First-principles data

| Crystal | Case | Functional | Remark | Thermochemical threshold energy at 0 K [eV] |
|---|---|---|---|---|
| gas-phase dissociative electron attachment e⁻ + SiMe2I2 → SiMeI2 + CH3⁻ | - | ωB97M-V//ωB97X-D3(BJ) | not checked against measurements | 3.80 |
| gas-phase dissociative electron attachment e⁻ + 2-C4F6 → CF3CCCF2⁻ + F | parent molecule: hexafluoro-2-butyne | PBE0-D3(BJ)//ωB97X-D3(BJ) | not checked against measurements | 2.58 |
| gas-phase dissociative ionization e⁻ + AlMe(OH) → AlMe + OH⁺ + 2 e⁻ | - | ωB97M-V//ωB97X-D3(BJ) | not checked against measurements | 16.80 |
| gas-phase ion-pair formation e⁻ + RuMe2 → RuMe⁺ + CH3⁻ + e⁻ | - | B2GP-PLYP-D3(BJ)//ωB97X-D3(BJ) | not checked against measurements; a ground state's spin is unsure | 9.78 |
| gas-phase dissociative ionization e⁻ + Ti(OMe)4(OH2) → Ti(OMe)4⁺ + H2O + 2 e⁻ | - | B2GP-PLYP-D3(BJ)//ωB97X-D3(BJ) | not checked against measurements | 9.15 |
| dissociative attachment process e + SO$_2$ → O⁻ + SO in the gas phase | - | CCSD(T)//ωB97X-D3(BJ) | not checked against measurements | 4.12 |
| gas-phase dissociative ionization e⁻ + MoOCl(OiPr) → MoCl(OiPr)⁺ + O + 2 e⁻ | - | B2GP-PLYP-D3(BJ)//ωB97X-D3(BJ) | not checked against measurements | 14.03 |
| gas-phase dissociative ionization e⁻ + SnH2(NHMe2) → SnH(NHMe2)⁺ + H + 2 e⁻ | - | CCSD(T)//ωB97X-D3(BJ) | not checked against measurements | 8.69 |
| appearance of Y⁺ from gas-phase YH under electron impact (co-products: H + 2 e⁻) | - | r2SCAN-D4//ωB97X-D3(BJ) | not checked against measurements; a ground state's spin is unsure | 8.66 |
| gas-phase ion-pair formation e⁻ + ZrCpBr2 → ZrCpBr⁺ + Br⁻ + e⁻ | - | B2GP-PLYP-D3(BJ)//ωB97X-D3(BJ) | not checked against measurements | 7.64 |
| reaction SiH$_2$BrI(g) + e⁻ → SiH$_2$I⁻(g) + Br(g) | - | B2GP-PLYP-D3(BJ)//ωB97X-D3(BJ) | not checked against measurements | 1.75 |
| the gas-phase dissociative ionization e⁻ + P(O)H2 → P(O)H⁺ + H + 2 e⁻ | - | r2SCAN-D4//ωB97X-D3(BJ) | not checked against measurements | 12.44 |
| gas-phase ion-pair formation e⁻ + SiMe2(NH2)2 → SiMe2(NH2)⁺ + NH2⁻ + e⁻ | - | ωB97M-V//ωB97X-D3(BJ) | not checked against measurements | 9.62 |
| gas-phase dissociative ionization e⁻ + c-C4F7 → c-C4F6⁺ + F + 2 e⁻ | parent molecule: heptafluorocyclobutyl radical | ωB97M-V//ωB97X-D3(BJ) | not checked against measurements | 13.24 |
| O⁻ + NbBr⁺ ion-pair channel of gas-phase NbOBr under electron impact | - | PBE0-D3(BJ)//ωB97X-D3(BJ) | not checked against measurements | 13.10 |
| the gas-phase ion-pair formation e⁻ + WCl4(NH2) → WCl3(NH2)⁺ + Cl⁻ + e⁻ | - | r2SCAN-D4//ωB97X-D3(BJ) | not checked against measurements | 7.15 |